First-principles data

According to r2SCAN, Be substituting for Si in B20 NiSi (P213) (12.5% Be) has a lattice constant a of 4.419 Å, a mean distance from the doped site to its 7 nearest neighbours of 2.388 Å and a change in volume per atom of -3.037 %.

At the HSE06 level, Co substituting for Sn in alpha-SnS (Pnma) (1 in 16) shows a lattice constant a of 11.38 Å, a lattice constant b of 3.940 Å, a lattice constant c of 4.526 Å, a mean distance from the doped site to its 3 nearest neighbours of 2.279 Å and a change in volume per atom of 0.062 %.